| Compound | Space group | System | Functional | z component of the instantaneous local moment in frontier-band DMFT [μB] |
|---|---|---|---|---|
| CuNbO3F | P-1, triclinic | bands: r2scan, kelvin: 600 | r²SCAN+DMFT on the frontier bands at 600 K | 1 |